DFT results

HSE06@PBE gives HfZrCl8 (space group P2) a theoretical minimum vertical band gap of 5.232 eV. PBE+D3(BJ) predicts that cinnabar (HgS) has a theoretical minimum vertical band gap of 1.351 eV. Measurements on it find a band gap of 2.1 eV (red HgS).